First-principles data

Compound, System, Functional, Remark, IIR per cell (E ⊥ surface) [km/mol]
"hydroxylated α-cristobalite SiO₂(101) (single silanols, 4.9 OH/nm²)", "band of the antisymmetric C-H stretch of CH2 bonded to C and O (one mode per cell) at the reacting site after the step O-H* + SiMe3(OEt) → O-SiMe2(OEt)* + CH4, 1.6 nm² cell", rev-vdW-DF2, not checked against measurements; the product may have lower forms, 0.0